Computed values

Within PET-OMAD-S (machine-learned potential), MgIn2GeN4 (space group I-42m) is found to have a Voigt–Reuss–Hill shear modulus of 60.55 GPa, a modulus of elasticity (Hill average) of 158.7 GPa, a stiffness matrix element C11 of 199.0 GPa, a stiffness matrix element C12 of 107.4 GPa, a stiffness matrix element C13 of 118.5 GPa and a stiffness matrix element C33 of 169.3 GPa.
Within HSE, Sn5SiP6 (space group Cm) (remark: doubtful: it includes the strain energy of another functional's geometry) is found to have a formation enthalpy of 0.0 eV per atom.